1. monoclinic hafnium dioxide in P21/c, complex of substitutional strontium on the hafnium site and substitutional strontium on the hafnium site: hybrid DFT (HSE06) (remark: the host may rearrange around Sr_Hf–Sr_Hf(0)) net spin moment (charge 0) 0 μB